{"compound": "cesium nickel chloride Cs2NiCl5", "space_group": "I4mm", "method": "PBEsol", "formation energy per atom [eV atom⁻¹]": -1.37}
{"compound": "In2S3", "space_group": "Cm", "method": "mTASK", "remark": "doubtful", "harmonic average of the effective mass of holes over crystal directions [m₀]": 1.060}
{"compound": "Ti3TaS2Te5Se", "space_group": "Pm", "method": "HSE12s", "mean density of states in a window of roughly ±0.4 eV centred on EF [states/eV per atom]": 0.384}
{"compound": "Cd3Zn2Se4Te", "space_group": "R3m", "method": "LDA", "calculated ε(lowest unoccupied) − ε(highest occupied) [eV]": 0.000}
{"compound": "intermetallic TiWMoAl(110) surface", "space_group": "F-43m", "system": "8.8-Å-thick slab", "method": "HSE06", "calculated VBM–CBM gap [eV]": 0.00}
{"compound": "rutile TiO2", "space_group": "P42/mnm", "system": "Lu substituting for Ti, 1 in 8", "method": "PBEsol", "substitution energy [eV]": 1.52}
{"compound": "intermetallic AgZn5Ga4", "space_group": "R-3m", "system": "neutral N interstitial defect, supercell of 40 atoms", "method": "r2SCAN+SOC", "mean density of states in a window of roughly ±0.4 eV centred on EF [states/eV per atom]": 0.275}
{"compound": "Ti2Ru3Ir3Al4", "space_group": "Imm2", "system": "Co substituting for Ir (next to 6 Al, 4 Ir, 2 Ru and 2 Ti), 1 in 6", "method": "r²SCAN", "lattice parameter a [Å]": 4.229, "b-axis length [Å]": 4.262, "lattice parameter c [Å]": 18.08, "mean distance between the dopant and its 14 nearest neighbours [Å]": 2.766, "change in cell volume per atom [%]": -0.969}
{"compound": "intermetallic Ba3AuAg3(100) surface", "space_group": "C2/m", "system": "11.2-Å-thick slab", "method": "PBEsol", "surface energy [J m⁻²]": 0.50}
{"compound": "Cd2OSe(110) surface", "space_group": "I-42d", "system": "3.9-Å-thick slab", "method": "PBEsol", "ionization energy [eV]": 5.92}
{"compound": "palladium tin selenide Pd5SnSe", "space_group": "P4/mmm", "system": "neutral Sn antisite on the Pd site (11-fold site), pure-element reservoirs, 28-atom supercell", "method": "PBEsol", "defect formation enthalpy ΔHf [eV]": 0.80}
{"compound": "tin bismuth selenide SnBiSe", "space_group": "P3m1", "system": "neutral Bi vacancy (next to 3 Bi and 3 Se), supercell of 24 atoms", "method": "HSE06", "calculated ε(lowest unoccupied) − ε(highest occupied) [eV]": 0.000}
{"compound": "intermetallic Ca2AuCu", "space_group": "P4/mmm", "system": "substitutional Zn impurity at the Cu site, 1 out of 8", "method": "HSE06", "substitution energy [eV]": -0.21}
{"compound": "HfTaNbN3", "space_group": "P3m1", "system": "neutral O interstitial, 48-atom cell", "method": "r²SCAN", "largest displacement of a host atom [Å]": 0.139}
{"compound": "Li2Ba2PSb", "space_group": "P-6m2", "system": "(11-20) surface, 4.7 Å film", "method": "LDA", "remark": "doubtful: it includes the strain energy of another functional's geometry", "surface energy [J m⁻²]": 0.57}
{"compound": "intermetallic NbW2Mo8", "space_group": "C2/m", "system": "neutral C interstitial defect, supercell of 33 atoms", "method": "r²SCAN", "largest displacement of a host atom [Å]": 0.331}